1. V3O7(OH) (space group P21/m): r²SCAN+rVV10 electron effective mass m_e* along the b direction 1.0 m₀, m_e* at 2° from the (100) plane normal 18 m₀, effective electron mass at 2° to the c direction 35 m₀
2. apatite-type Ba₅V₃O₁₂Cl: r2SCAN effective mass of electrons in the (001) plane 44 m₀, electron effective mass along the c axis 6.4 m₀